DFT results

H-Ge(110) surface with each top Ge atom singly terminated, etch step (*Ge)(*GeH)2GeBr + H2O(g) → (*Ge)(*GeH)GeBr(OH) + *GeH2 (H2O breaking the Ge-Ge chain bond), cell area 1.36 nm² by HSE06-D3(BJ)//r2SCAN+rVV10 with a ωB97M-V cluster correction (remark: not checked against measurements) → E_ads = E(surface + reactant) − E(surface) − E(reactant) -0.21 eV, energy of the product state with respect to the non-interacting reactants 1.28 eV
pristine rutile TiO2(110), ligand transfer O* + Hhfac → O-H* + hfac*, which hands hfac to a top Ti atom (originally bonded to 5 O), 1.15 nm² supercell by ωB97M-V//r2SCAN+rVV10 (remark: not checked against measurements; sensitive to the slab's thickness) → E_ads of the reactant prior to reaction (more negative = stronger binding) -1.39 eV, reaction energy ΔE_r from the isolated reactants to the product -1.41 eV, reaction energy relative to the separated reactants, surface in its most stable configuration found -2.34 eV
α-quartz SiO2(0001) with 9.7 × 10¹⁴ F atoms/cm², etch step (*O)SiF3 + CH3F(g) → *OCH3 + SiF4(g) (CH3F breaking the last Si-O back bond; once the site has reacted with 1 HF), cell area 1.44 nm² by rev-vdW-DF2//r2SCAN+rVV10 (remark: not checked against measurements) → E_ads = E(surface + reactant) − E(surface) − E(reactant) -0.23 eV
β-Si3N4(0001) (NH2: 6.0 nm⁻², NH: 6.0 nm⁻²), etch step (*N)GeF3 + HF(g) → *NH + GeF4(g) (HF breaking the last Ge-N back bond; once the site has reacted with 2 HF; Ge in place of the reacting Si atom; the site also has a dative bond to *NH; the site also has a dative bond to *NH2), cell area 1.50 nm² by HSE06-D3(BJ)//r2SCAN+rVV10 with a ωB97M-V cluster correction (remark: not checked against measurements; the reference surface relaxed to a lower form) → E_ads = E(surface + reactant) − E(surface) − E(reactant) -0.58 eV